Calculated properties

At the r²SCAN+U+rVV10 level, Al2VO3(OH)3 (Pmn2_1) shows a ρ_calc of 3.81 g cm⁻³ and a signed distance to the hull of all other phases (positive above) of 31 meV atom⁻¹.
At the r²SCAN+rVV10 level, gadolinium diiodide (GdI2) (P6_3/mmc) shows a ρ_calc of 6.24 g cm⁻³, a signed distance to the hull of all other phases (positive above) of -78 meV atom⁻¹ and a cohesive energy per atom of 3.93 eV/atom.
When HgPtF6 (LiSbF6 type, R-3) is measured, the density is 7.55 g/cm³ (powder). At the r2SCAN level, HgPtF6 (R-3) (without spin polarization) shows a ρ_calc of 7.49 g cm⁻³ and a cohesive energy per atom of 3.02 eV/atom.
According to PBE, LaFe2P2 (I4/mmm) has a ρ_calc of 6.52 g cm⁻³, a signed distance to the hull of all other phases (positive above) of -78 meV atom⁻¹, a cohesive energy per atom of 5.21 eV/atom and an electronic density of states at the Fermi level N(E_F) of 0.80 per eV per atom.